Calculated properties

compound & symmetry & system & theory & remark & result \\
\hline
Mg3Nb2O8 & Cmce & Cl on O's site, site 8f at 0 0.0 0.24 & HSE06 hybrid DFT & further charges may be stable & transition level above valence band (+1/0) 4.92 eV; transition level below conduction band (+1/0) 1.19 eV \\
K$_3$P$_6$N$_{11}$ & P4$_1$32, #213 & silver-on-potassium substitution, site at 0.38 0.38 0.38, multiplicity 4, Wyckoff letter a & r2SCAN with HSE06 band edges & - & transition level above valence band (+1/0) 0.49 eV; transition level below conduction band (+1/0) 4.90 eV; transition level above valence band (0/-1) 3.71 eV; transition level below conduction band (0/-1) 1.68 eV; transition level above valence band (-1/-2) 4.57 eV; transition level below conduction band (-1/-2) 0.82 eV \\
Bi$_{12}$TiO$_{20}$ & I23, #197 & aluminum-on-titanium substitution & HSE06 hybrid DFT & further charges may be stable & transition level above valence band (+1/-1) 0.52 eV; transition level below conduction band (+1/-1) 3.01 eV \\
SrCuScS$_3$ & Cmcm, #63 & fluorine-on-sulfur substitution, 8f (0, 0.37, 0.56) & r2SCAN with HSE06 band edges & - & transition level above valence band (+1/0) 1.85 eV; transition level below conduction band (+1/0) 0.03 eV \\
BaBe$_2$Si$_2$O$_7$ & Pmn2$_1$, #31 & potassium-on-barium substitution & HSE06 hybrid DFT & further charges may be stable & transition level above valence band (0/-1) 0.72 eV; transition level below conduction band (0/-1) 6.92 eV \\
arsenic triselenide & C2/m, #12 & germanium-on-arsenic substitution, Wyckoff position 4i (0.3, 0, 0.86) & r2SCAN+rVV10 with HSE06 band edges & - & transition level above valence band (+1/0) 0.42 eV; transition level below conduction band (+1/0) 0.64 eV; transition level above valence band (0/-1) 0.49 eV; transition level below conduction band (0/-1) 0.57 eV \\
aluminum selenide & Cc, #9 & aluminum monovacancy, site at 0 0.08 0, multiplicity 4, Wyckoff letter a & HSE06 hybrid DFT & - & transition level above valence band (-2/-3) 2.27 eV; transition level below conduction band (-2/-3) 0.70 eV \\
Ba$_3$SrZn$_2$W$_2$O$_{12}$ & R3m, #160 & niobium-on-tungsten substitution, site at 0 0 0.38, multiplicity 3, Wyckoff letter a & HSE06 hybrid DFT & - & transition level above valence band (+1/-1) 0.94 eV; transition level below conduction band (+1/-1) 3.55 eV \\